Computed values

[HSE06 hybrid DFT] BaYNiTe₃ (C2/m, no. 12): theoretical least direct gap = 1.00 eV
[r2SCAN meta-GGA] CaWON₂ (Pmc2₁, no. 26): nearest neighbours (W–N) = 1.79 Å, nearest neighbours (W–O) = 1.91 Å, nearest neighbours (Ca–N) = 2.40 Å